Calculated properties

1. In6Se7 [P21/m], +2.4% equibiaxial strain in (001): r2SCAN elastic strain energy 6.587 meV per atom, mean in-plane normal stress in the tension-positive convention 1.635 GPa
2. In3P2As [P3m1], -0.5% equibiaxial strain in (0001): GFN1-xTB (tight binding) elastic strain energy 0.436 meV per atom, mean in-plane normal stress in the tension-positive convention -0.534 GPa
3. 24R-SiC, +1.5% strain along [0001], no Poisson relaxation: PET-MAD-S 1.6 (machine-learned potential) elastic strain energy 3.447 meV per atom, uniaxial normal stress (compression negative) 7.186 GPa
4. Cr3FeO6 [R3], -1% equibiaxial strain in (0001): rigid-ion Morse (force field) elastic strain energy 2.417 meV per atom, mean in-plane normal stress in the tension-positive convention -4.063 GPa
5. α-Li3N, +1.5% equibiaxial strain in (10-10): PET-MAD-S 1.6 (machine-learned potential) elastic strain energy 2.015 meV per atom, mean in-plane normal stress in the tension-positive convention 1.949 GPa
6. TiSi6C7 [R3m], +1.5% strain along [0001], no Poisson relaxation: PET-OMat-S (machine-learned potential) elastic strain energy 3.425 meV per atom, uniaxial normal stress (compression negative) 6.568 GPa
7. Ga4AlN5 [R3m], +2.25% shear strain between [1-100] and [0001]: GFN1-xTB (tight binding) elastic strain energy 0.963 meV per atom, shear stress 1.070 GPa
8. zinc-blende AlP [F-43m], +2.4% biaxial strain in the (110) plane: PBE elastic strain energy 12.55 meV per atom, mean in-plane normal stress in the tension-positive convention 3.958 GPa
9. GeS, 2D form, +1% equibiaxial in-plane strain: PBEsol elastic strain energy 1.539 meV per atom, average in-plane stress (tensile positive) 0.638 N/m
10. RuCoAl2 [I4/mmm], +2% strain along [100], no Poisson relaxation: PW91 elastic strain energy 5.304 meV per atom, uniaxial normal stress (compression negative) 6.472 GPa
11. wurtzite Si0.5Ge0.5, uniaxial strain ∥ [11-20]: +2.4%: PBEsol elastic strain energy 5.478 meV per atom, uniaxial normal stress (compression negative) 3.417 GPa
12. ordered Cd0.5Hg0.5Te [R3m], uniaxial strain ∥ [1-100]: -1.5%: Stillinger-Weber (force field) elastic strain energy 1.126 meV per atom, uniaxial normal stress (compression negative) -0.704 GPa